compound & space group & system & method & remark & result \\
\hline
MoSi$_{2}$(10-11) surface reaction CH$_{2}$NH$_{2}$* → CH$_{2}$NH* + H* (hexagonal crystal structure, Si-terminated slab) & - & - & RPBE//rev-vdW-DF2 & not checked against measurements; the surface itself rearranges & reaction energy at infinite separation of the adsorbed species -0.32 eV \\
gas-phase conversion of TaCl$_{5}$ to Ta(OOH)Cl$_{4}$ via protonolysis by H$_{2}$O$_{2}$ with release of HCl & - & - & PW6B95-D3(BJ)//ωB97X-D3(BJ) & the same calculation in ωB97M-V missed its lab check on activation energies & ΔH‡ (298 K, singlet path, vs. separated reactants) 14.3 kJ mol⁻¹ \\
Ti2Be17 & R-3m & r2SCAN structure & HSE & - & Fermi velocity averaged over the Fermi surface 6.25 ×10⁵ m/s \\
gas-phase electron-impact dissociative ionization LaCl$_{2}$ + e⁻ → Cl⁺ + LaCl + 2e⁻ & - & - & ωB97M-V//ωB97X-D3(BJ) & not checked against measurements; a ground state's spin is unsure; spin-contaminated & reaction threshold energy from thermochemistry at 0 K 18.17 eV \\
antipolar o-Hf$_{0.5}$Zr$_{0.5}$O$_{2}$ (Pbca) with 9.38% Co cation substitution compensated by 4.69% vacancies on the O sublattice & - & zero pressure, one Zr$_{15}$Hf$_{14}$Co$_{3}$O$_{61}$ SQS & r2SCAN+rVV10 & - & ECN(O) 3.4; d$_{mean}$(O), bond length 2.129 Å \\
Br atom loss from gaseous OsBr$_{4}$ to form OsBr$_{3}$ & - & - & CCSD(T)//ωB97X-D3(BJ) & not checked against measurements; a ground state's spin is unsure & bond dissociation energy D_0 2.49 eV \\
missing N atom near the interface of an Al$_{2}$O$_{3}$ film on Al$_{0.25}$Ga$_{0.75}$N(0001) & - & Al$_{2}$O$_{3}$/Al$_{0.25}$Ga$_{0.75}$N(0001) (Ga face) interface 1, site in the Al$_{0.25}$Ga$_{0.75}$N 1.5 Å from the interface, 1 Al + 3 Ga neighbours & HSE & one site in one model; shallow levels aren't counted; the defect moves or rebonds away from this site & lowest-energy charge state with the Fermi level at the Al$_{0.25}$Ga$_{0.75}$N valence band edge 3 e; most stable defect charge when the Fermi energy is at the bottom of the Al$_{0.25}$Ga$_{0.75}$N conduction band 1 e \\
SnO$_{2}$ (tetragonal, P42/mnm) with 2.08% Cl occupancy of the O site (1.1×10²¹ cm⁻³) & - & neutral dopants in a periodic supercell, undoped r2SCAN lattice parameters, C$_{2v}$ site symmetry, without SOC & HSE06 on r2SCAN geometries & this method missed its lab check; another form is close in energy, and other methods may prefer it & optical effective mass along the c axis (undoped host, rigid bands, same electron concentration) 0.338 m₀; free-carrier optical mass for light polarized perpendicular to c (rigid-band host, equal electron concentration) 0.416 m₀ \\